{"compound": "Mg8PdIn2", "space_group": "Immm", "method": "r2SCAN", "states at the Fermi level [per eV per atom]": 0.36}
{"compound": "Pd8Ga2Te", "space_group": "Immm", "method": "r2SCAN", "states at the Fermi level [per eV per atom]": 0.37}
{"compound": "Ag6GeO4(SO4)", "space_group": "I4_1/amd", "method": "r2SCAN", "states at the Fermi level [per eV per atom]": 0.021}
{"compound": "SrZn3Sb3", "space_group": "R-3", "method": "r2SCAN+rVV10", "states at the Fermi level [per eV per atom]": 0.31}
{"compound": "Hf6ZrTi2", "space_group": "P6/mmm", "method": "r2SCAN", "states at the Fermi level [per eV per atom]": 0.72}
{"compound": "LaPtAg", "space_group": "Cmcm", "method": "r2SCAN", "states at the Fermi level [per eV per atom]": 0.51}
{"compound": "La3NiIr2Sn3", "space_group": "P-62m", "method": "r2SCAN", "states at the Fermi level [per eV per atom]": 0.43}
{"compound": "Fe6Ge5", "space_group": "C2/m", "method": "r2SCAN", "states at the Fermi level [per eV per atom]": 0.42}
{"compound": "Y2Ir2Ag", "space_group": "Immm", "method": "r2SCAN", "states at the Fermi level [per eV per atom]": 0.49}
{"compound": "TaMn2Pd8", "space_group": "C2/m", "method": "r2SCAN", "states at the Fermi level [per eV per atom]": 0.48}
{"compound": "Pd3Au2In4", "space_group": "C2/m", "method": "r2SCAN", "states at the Fermi level [per eV per atom]": 0.28}
{"compound": "EuPdTeO6", "space_group": "P312", "method": "r2SCAN", "states at the Fermi level [per eV per atom]": 0.44}